alpha-ZrSi was studied in r²SCAN, where its maximum phonon energy equals 50 meV.
Within r2SCAN + spin-orbit coupling, tetragonal URh2O6 (P42/mnm) (remark: The undoped crystal's own electrons and holes change the coefficient by 10 μV/K or more up to 10¹⁹ per cm³ at 600 K and up to 10²⁰ at 900 K, and the second set's often at heavier doping and lower temperature too. Those values hang on the gap, and on giving electrons and holes the same relaxation time. r2SCAN usually makes a gap too narrow. HSE06 gives these bands a gap of 1.95 eV) is found to have a Seebeck coefficient along a at zero doping and T = 300 K of 635 μV/K, a Seebeck coefficient along a at zero doping and T = 600 K of 419 μV/K, a Seebeck coefficient along a at zero doping and T = 900 K of 323 μV/K, a thermopower S (undoped, c direction, 300 K) of 934 μV/K, a thermopower S (undoped, c direction, 600 K) of 513 μV/K and a thermopower S (undoped, c direction, 900 K) of 362 μV/K.
orthorhombic BaCl2O8 (Fddd) was studied in r²SCAN, where its low-frequency dielectric constant equals 7.8.
Positive charge carriers (holes) in monoclinic Ga2Ag2SeS3 (C2) was studied in r2SCAN + spin-orbit coupling, where its maximum S²σ/τ at room temperature equals 16 ×10¹⁰ W/(m K² s), its maximum S²σ/τ at 600 K equals 34 ×10¹⁰ W/(m K² s) and its maximum S²σ/τ at 900 K equals 42 ×10¹⁰ W/(m K² s).
Ag2Zr3OF12 (R-3m) was studied in r²SCAN, where its high-frequency dielectric constant ε_∞ equals 2.91, its refraction index equals 1.71, its optical anisotropy Δn equals 0.002, its normal-incidence reflectivity from ε_∞ equals 0.068, its optical polarizability equals 21.2 Å³ per formula unit and its highest LO frequency of the IR-active modes equals 690 cm^-1.
tetragonal InMnMgO4 (P4122) (at 300 K) was studied in r2SCAN+U, where its κ_lat equals 12 W m⁻¹ K⁻¹, its κ_lat without phonon-isotope scattering equals 12 W m⁻¹ K⁻¹, its lattice thermal conductivity at a grain size of 100 nm equals 5.2 W m⁻¹ K⁻¹, its lattice thermal diffusivity α_L equals 4.4 mm²/s, its volumetric heat capacity at constant volume equals 2.70 MJ/(m³ K) and its heat-capacity-weighted anharmonic linewidth (% of frequency) equals 1.6.
Within HSE06 + spin-orbit coupling, tetragonal Al2GeSe (I-42d) is found to have an undoped electrical conductivity over relaxation time at 900 K of 0.00020 ×10¹⁸ per Ω m s.
Within r2SCAN+U, orthorhombic Ga2MnTeO8 (Cmmm) (at 600 K) is found to have a lattice thermal conductivity along the a axis within a single 100 nm grain of 8.0 W m⁻¹ K⁻¹, a lattice contribution to the thermal conductivity along b within one grain of size 100 nm of 4.1 W m⁻¹ K⁻¹ and a lattice thermal conductivity along the c axis within a single 100 nm grain of 9.4 W m⁻¹ K⁻¹.
Within r²SCAN, cubic Rb (Im-3m) is found to have a ħΩ_p of 3.8 eV, an rms Fermi velocity √⟨v_F²⟩ of 0.79 ×10⁶ m/s, a D(E_F) including both spins of 0.85 per eV per atom, an EPC constant λ of 0.10, an electron-phonon coupling parameter for transport of 0.06 and a median phonon energy weighted by α_tr²F(ω)/ω of 4.5 meV. Measurements on it find a plasma energy of 3.65 eV (from optical plasma edge, core polarisation neglected).
Within r2SCAN and r2SCAN+rVV10, orthorhombic InBiBa2S5 (Cmc21) is found to have a high-frequency dielectric constant ε_∞ of 6.25, a vibrational part of the static dielectric constant of 17.2, a refraction index of 2.50, an optical anisotropy Δn of 0.236, a normal-incidence reflectivity from ε_∞ of 0.184 and an optical polarizability of 37.2 Å³ per formula unit.
Within r²SCAN, Ag2MgSiS4 (I-4) is found to have an elastic stiffness C11 of 79.7 GPa, an elastic stiffness C12 of 55.0 GPa, an elastic stiffness C13 of 55.4 GPa, an elastic stiffness C33 of 76.2 GPa, an elastic stiffness C44 of 19.3 GPa and an elastic stiffness C66 of 25.2 GPa.
Electrons in Ru2TiGe (Fm-3m) was studied in r2SCAN + spin-orbit coupling (remark: The undoped crystal's own electrons and holes change the coefficient by 10 μV/K or more up to 10¹⁹ per cm³ at 300 K, up to 10²⁰ at 600 K and up to 10²¹ at 900 K, and the second set's often at heavier doping and lower temperature too. Those values, of which some even have their sign reversed, hang on the gap, and on giving electrons and holes the same relaxation time. HSE06 gives these bands a gap of 0.69 eV), where its thermoelectric power (TEP) at 900 K with doping of 1e+18 per cubic centimetre equals 72 μV/K, its thermoelectric power (TEP) at 900 K with doping of 1e+19 per cubic centimetre equals 62 μV/K, its thermoelectric power (TEP) at 900 K with doping of 1e+20 per cubic centimetre equals -58 μV/K and its thermoelectric power (TEP) at 900 K with doping of 1e+21 per cubic centimetre equals -193 μV/K.